r2SCAN ΔSCF on HSE06 geometries predicts that a Si atom (bonded to 3 O at 1.62 to 1.64 Å and 1 Si at 2.53 Å; 1.2 Å from the defect's centre; 3.2 Å into the amorphous SiO2 from the interface) at an O vacancy (charge 0; 2.5 Å into the amorphous SiO2 from the interface) in a stack of model 2 of the SiO₂/Si(001) interface (remark: atoms' shifts narrowly missed their lab check; one small model of the interface; the frozen core made Si's shifts 12% too large in test molecules; includes this model's interface dipole) has a core-level Si 2p binding-energy shift (relative to the mean line inside the Si without the defect) of 3.38 eV. LAK on r2SCAN geometries predicts that a Ga atom (bonded to 4 O; 3.43 Å from the defect) at interstitial H (charge +1; as a hydroxyl; nearest metals Zn at 2.5 Å, Zn at 2.7 Å, In at 2.7 Å, Zn at 2.7 Å and Ga at 2.8 Å) in a-InGaZnO (In:Ga:Zn = 1:3:6) (remark: such values missed their lab check; a learned potential made the glass; includes a lasting rearrangement of the glass) has a quadrupole coupling C_Q of ⁷¹Ga of 20.7 MHz. r2SCAN with a full core hole gives an O atom (neighbours Zn at 1.97 Å (which has 4 O), In at 2.10 Å (6 O), In at 2.25 Å (6 O), In at 2.60 Å (6 O)) in a-InGaZnO (In:Ga:Zn = 3:1:2) (pristine, quenched model 3, 1 eV broadening, energies calibrated against the measured ZnO peak) (remark: not checked against measurements; a learned potential made the glass) a peak cross-section of the O K-edge absorption (1st of 2 peaks) of 1.00 Mb and a peak cross-section of the O K-edge absorption (2nd of 2 peaks) of 0.88 Mb. r2SCAN on r2SCAN+rVV10 geometries predicts that the reaction Si-Si + HF → Si-F + H-Si of one molecule with one Si-Si bond in hydrogenated amorphous silicon carbide (SiC:H) with 42% H (modelled as Si40C44H60) (at the bond with the lowest transition state found) (remark: barely checked against measurements; the glass is a bond-switching model; probably about 0.2 eV too low, to judge by coupled cluster on molecules) has an activation barrier (from the molecule's lowest state beside the bond) of 1.09 eV. LAK on r2SCAN geometries predicts that an O atom (bonded to 2 In and 2 Zn at 1.91 to 2.25 Å) in amorphous InGaZnO4 of low density (5.53 g/cm³) (defect-free, quenched sample 1) (remark: such values missed their lab check; a learned potential made the glass; the sign means little, as η is near 1) has a quadrupole coupling C_Q of ¹⁷O of -1.77 MHz. r2SCAN on r2SCAN+rVV10 geometries predicts that reacted EtSH (split into C2H5S (on Hf) and H (on O)) on clean (1̄11) face of HfO₂ in the monoclinic phase (coverage = 0.76/nm2) (remark: other products may be lower) has a shift of the vacuum level by the adsorbate (relative to the adsorbate-free surface) of -0.32 eV. r2SCAN on HSE06 geometries gives an In(Al) center in α-aluminum oxide (charge +1, spin 1/2, about C1 symmetry, nucleus: O with 3 Al at 1.86 to 2.06 Å and 1 In at 2.37 Å, with the most spin) a quadrupole coupling eQVzz/h of ¹⁷O of -7.23 MHz and a net spin on the atom (in its Voronoi cell) of 0.429 electrons. r2SCAN+rVV10 gives the reaction O-SiH(NMe2)2* → O-SiH(NMeCH2)* + HNMe2 (hydrogen transfer between ligands; following O-H* + SiH(NMe2)3 → O-SiH(NMe2)2* + HNMe2; the grafted Si is bonded to one O of the surface) on a-SiO₂ with 4.1 OH/nm² (lateral cell area of 1.45 nm²) (remark: one patch of a glass that a learned potential made) a Bader charge of the reacting Si atom at the transition state of 3.12 e, a Bader charge of the reacting C atom at the transition state of -0.14 e, a Bader charge of the reacting H atom at the transition state of 0.43 e and a Bader charge of the reacting N atom at the transition state of -1.42 e. transition-state theory on HSE06-D3(BJ)//r2SCAN+rVV10 predicts that the reaction aniline → NHPh* + H* (by N-H scission, opening one of the surface's Si-Si bonds) on Si(110) surface with each topmost Si atom capped by one hydrogen atom (lateral cell area 1.25 nm², under 10 Pa of gas) (remark: r2SCAN+rVV10 missed its lab check on sticking probabilities; the product can fall back, so it assumes a further step that takes 1 s) has a log10 of the net rate per site in s⁻¹, ignoring competing reactions (150 °C) of -12.8, a log10 of the net rate per site in s⁻¹, ignoring competing reactions (250 °C) of -12.6, a log10 of the net rate per site in s⁻¹, ignoring competing reactions (350 °C) of -12.7 and a log10 of the net rate per site in s⁻¹, ignoring competing reactions (450 °C) of -12.8. transition-state theory on HSE06-D3(BJ)//r2SCAN+rVV10 with a CCSD(T) cluster correction gives the reaction GeH3* + H* → GeH2* + H2(g) (elimination from an adsorbed fragment; the group's H leaves with the other site's H) at two bonded surface atoms (Ge-GeH3 and Ge-H) on H-covered Si(110) surface, apart from the reacting sites (lateral cell area of 1.25 nm²) (remark: not checked against measurements; may be too high, as the path was followed without spin) a log10 of the rate constant of crossing the barrier in s⁻¹ (400 °C) of -3.6, a log10 of the rate constant of crossing the barrier in s⁻¹ (600 °C) of 0.3, a log10 of the rate constant of crossing the barrier in s⁻¹ (800 °C) of 2.7 and a log10 of the rate constant of crossing the barrier in s⁻¹ (1000 °C) of 4.3. RPBE//rev-vdW-DF2 predicts that the loss of one H atom from adsorbed CCCHO to the Rh(211) surface, leaving CCCO* and H* (remark: not checked against measurements) has a reaction energy (each species adsorbed separately) of -0.67 eV. PBE0-D3(BJ)//ωB97X-D3(BJ) gives the gas-phase dissociative electron attachment e⁻ + SnMe3(SiH3) → SnMe3 + SiH3⁻ (remark: not checked against measurements) a thermochemical threshold energy at 0 K of 1.50 eV.